formula, symmetry, case, theory, lattice thermal conductivity within one 100 nm grain (a) [W/(m K)], lattice thermal conductivity within one 100 nm grain (b) [W/(m K)], lattice thermal conductivity within one 100 nm grain (c) [W/(m K)]
PtGeSe4, C2/m, at 600 K, r2SCAN+rVV10, 0.73, 7.4, 6.9
Cs3TaSe4, Pnma, at 300 K, r2SCAN+rVV10, 0.21, 0.24, 0.20
CaMgB14, Imma, at 600 K, r²SCAN, 9.4, 7.1, 9.0
KCr3S5, C2/m, at 300 K, r²SCAN, 1.6, 8.4, 2.8
CsDyZnTe3, Cmcm, at 300 K, r2SCAN+rVV10, 1.4, 0.37, 0.94
ZrP2S7, Fddd, at 300 K, r2SCAN+rVV10, 1.1, 1.4, 1.6
Pr3Si2S8I, C2/c, at 300 K, r²SCAN, 0.77, 0.85, 0.94
Ba3SiS5, Pnma, at 300 K, r2SCAN+rVV10, 0.76, 0.95, 0.87
Gd2MoO3(SeO3)3, P-1, at 300 K, r²SCAN, 2.6, 2.5, 1.8
Li2CoW2O8, P-1, at 600 K, r2SCAN+U, 2.5, 2.2, 2.1
GaS, P-6m2, at 600 K, r2SCAN+rVV10, 11, 11, 0.64
Rb2CoSe2, Ibam, at 300 K, r2SCAN+rVV10, 0.74, 0.67, 1.4
Rh2S3, Pbcn, at 300 K, r²SCAN, 8.3, 11, 11
Sm2SiO4Se, Pbcm, at 600 K, r²SCAN, 1.2, 1.7, 1.2
Sr2NbN3, C2/c, at 600 K, r²SCAN, 1.4, 1.1, 1.2
La3ZnAlS7, P63, at 600 K, r²SCAN, 0.74, 0.74, 1.0
tetradymite (Bi14Te13S8), -, at 300 K, r2SCAN+rVV10, 1.0, 1.0, 0.26
BaBiRuO6, P312, at 300 K, r²SCAN, 3.2, 3.2, 2.0
FeRhF6, R-3, at 600 K, r2SCAN+U, 4.5, 4.5, 6.4
Cu2SnSe2S, Cmc21, at 300 K, r²SCAN, 2.2, 2.1, 2.4
CuTi2O2(PO4)2, P21/c, at 300 K, r²SCAN, 2.9, 3.3, 2.6
Yb2CuGe4O12, P-1, at 600 K, r²SCAN, 1.8, 2.0, 1.9
Cs3Cr2Cl9, P63/mmc, at 300 K, r2SCAN+U+rVV10, 0.62, 0.62, 0.55
LaCoTeO6, P312, at 600 K, r2SCAN+U, 4.0, 4.0, 3.2
ScGaAl2O6, C2/c, at 300 K, r²SCAN, 4.5, 4.4, 7.1
K3Cr11S18, C2/m, at 600 K, r²SCAN, 1.2, 3.6, 0.99
La3Ga5ZrO14, P321, at 600 K, r²SCAN, 1.1, 1.1, 1.3
1T-Li2MnO2, -, at 300 K, r2SCAN+U, 6.0, 6.0, 4.0
Ag2CuF6, P21/c, at 300 K, r²SCAN, 1.7, 1.6, 1.6
EuSbO4, P21/c, at 300 K, r²SCAN, 2.3, 4.2, 4.2
HfP2Se6, R3, at 600 K, r2SCAN+rVV10, 1.2, 1.2, 0.33
Mg6NiMnO8, P4/mmm, at 300 K, r2SCAN+U, 14, 14, 8.0